Within r²SCAN, an O vacancy in amorphous Ga-Sn oxide (Ga:Sn = 1:1) (remark: a learned potential made the glass; not checked against measurements) is found to have a standard deviation among sites of the lowest single-hop migration barrier of the vacancy, charge state +2 of 0.34 eV.